PBEsol on r²SCAN geometries run on Sb-for-W substitution in amorphous W64B20N16, site average (remark: not checked against measurements; a learned potential made the glass; some hops don't start from their lowest state; some hops differ from the host atom's; only 2 sites gave a value; sites were chosen for an easy hop of the host's atom) finished: binding energy to a neighbouring W vacancy (positive if they attract) = 0.94 eV
rev-vdW-DF2 on r²SCAN+rVV10 geometries run on non-crystalline MgAl2O4, one N2 molecule, single-cell bottleneck, center-to-nearest-atom distance 1.59 Å in the pristine glass, closest approach 2.17 Å between N and Mg (remark: not checked against measurements; a learned potential made the glass; bonds of the glass change; what the saddle joins is unconfirmed; a lower path may be missing; the top is approximate, as no saddle converged) finished: barrier to permeation (highest point of the easiest path through the glass, relative to the free gas) = 3.94 eV, barrier to diffusion (highest point of the easiest path through the glass, relative to the lowest site) = 3.36 eV
DFT-LDA run on polar Pca2₁ phase of Hf0.5Zr0.5O2 with 6.25 cat.% Er and compensating vacancies on 1.56% of O sites, (111) film, -2% biaxial strain, Hf15Zr15Er2O63 SQS cell, homogeneous polarization switching with polar and spacer layers interchanged (remark: not checked against measurements) finished: switching barrier = 40.0 meV per formula unit, energy of the reversed state relative to the start, with the dopants left in place = 19.9 meV per formula unit, spontaneous polarization (half the charge switched along c) = 55.3 μC/cm²
HISS run on rhombohedral LaAlO3 (space group R-3c), Co_Al, μ_tot(q = -1) = 3 μB, μ_tot(q = -2) = 2 μB (remark: such barriers missed their lab check, and real ones can be far lower) finished: classical capture barrier from the configuration-coordinate curves (electron capture at charge -1) = 0.14 eV, Marcus capture barrier (electron capture at charge -1) = 0.14 eV
HSE06 ΔSCF on r²SCAN geometries run on amorphous In-Ga oxide (In:Ga = 1:2), In atom (neighbours O at 2.04, 2.07, 2.14, 2.18 and 2.38 Å; nearest metal Ga at 2.91 Å; 3.25 Å from the defect) at an O vacancy (charge +2; the missing O was bonded to 1 In and 2 Ga; nearest metals Ga at 2.1 Å, Ga at 2.4 Å, Ga at 2.8 Å, In at 3.2 Å and Ga at 3.4 Å) (remark: not checked against measurements; a learned potential made the glass; includes a lasting rearrangement of the glass; without the cell's charged background, about 0.2 eV higher per unit of positive charge) finished: core-level In 3d binding-energy shift (relative to its element's mean in the defect-free film) = 0.43 eV
r2SCAN meta-GGA run on tetragonal Ru2Al3 (space group I4/mmm), free-standing 1.09 nm diameter [110] nanowire, wire stoichiometry Al18Ru12, 30 atoms in the 1D unit cell finished: share of the bulk's bonds lost in the ideal cut (bonds of up to 3.18 Å) = 25 %, share of undercoordinated atoms in the ideal cut = 77 %
r²SCAN+rVV10 run on a single Fe adatom on Si(100)-(2×1), with one Cl on each dimer atom (remark: may depend on the cell and k-mesh) finished: distance to the nearest Si atom (at the easiest hop's saddle) = 2.38 Å, height above the clean surface's outermost atom (at the easiest hop's saddle) = -1.00 Å, Bader charge (at the easiest hop's saddle) = 0.60 e, magnitude of its Hirshfeld spin moment (at the easiest hop's saddle) = 2.75 μB
transition-state theory on RPBE//r²SCAN+rVV10 run on otherwise H-covered diamond(110), reaction H(g) + NH2* → NH* + H2(g) (abstraction by a radical) at a surface C atom, a neighbouring C bears H, 1.07 nm² cell (remark: r2SCAN+rVV10 missed its lab check on barriers) finished: log10 of the rate of crossing the barrier in s⁻¹ (from the gas at 1 Torr, per free site, 700 °C) = 4.7, log10 of the rate of crossing the barrier in s⁻¹ (from the gas at 1 Torr, per free site, 900 °C) = 4.7, log10 of the rate of crossing the barrier in s⁻¹ (from the gas at 1 Torr, per free site, 1100 °C) = 4.7
collision-limit rate theory on PW6B95-D3(BJ)//ωB97X-D3(BJ) run on the gas-phase ligand exchange Zn(C2H5)2 + Al(N(CH3)2)3 → Zn(N(CH3)2)(C2H5) + Al(N(CH3)2)2(C2H5) (remark: not checked against measurements; no saddle was found, and the real rate may be far lower; the pair may be trapped as a complex) finished: log10 of an upper bound on the rate constant in cm³ molecule⁻¹ s⁻¹ (100 °C, high-pressure limit) = -15.3, log10 of an upper bound on the rate constant in cm³ molecule⁻¹ s⁻¹ (200 °C, high-pressure limit) = -13.7, log10 of an upper bound on the rate constant in cm³ molecule⁻¹ s⁻¹ (300 °C, high-pressure limit) = -12.8, log10 of an upper bound on the rate constant in cm³ molecule⁻¹ s⁻¹ (400 °C, high-pressure limit) = -12.1
HSE06 hybrid DFT run on bixbyite Y2O3, (N_O–Si_Y) defect complex, charge -1, spin 1/2, on the Y site with 6 O at a mean 2.28 Å, about C1 symmetry, nucleus: Y with 6 O at 2.22 to 2.78 Å, 3.89 Å from the atom with the most spin (remark: this charge is never the stable one) finished: net spin on the atom (in its Voronoi cell) = 0.217 electrons, net s spin on the atom (in its PAW sphere) = 0.015 electrons, net p spin on the atom (in its PAW sphere) = 0.041 electrons, net d spin on the atom (in its PAW sphere) = 0.088 electrons, net f spin on the atom (in its PAW sphere) = 0.003 electrons
PBE0-D3(BJ)//ωB97X-D3(BJ) run on the gas-phase protolysis Ru(C2H5)Cp(CO)2 + CH3CH2OH → Ru(CH3CH2O)(C2H5)(CO)2 + CpH (remark: the same calculation in ωB97M-V missed its lab check on activation energies; the saddle lies below the separated products) finished: activation enthalpy at 298 K (from separated reactants, singlet path) = 109.7 kJ/mol
r²SCAN on HSE06 geometries run on monoclinic ZrO2 (space group P21/c), C on O's site next to La on Zr's site, charge 0, spin 1/2, on the O site with 4 Zr at a mean 2.21 Å, about C1 symmetry, nucleus: O with 4 Zr at 2.20 to 2.24 Å, 2.72 Å from the atom with the most spin (remark: in a test radical the isotropic part was over 25% off the all-electron value) finished: isotropic ¹⁷O hyperfine coupling a = -5.35 MHz, axial ¹⁷O hyperfine coupling b (A∥ = a + 2b) = -2.37 MHz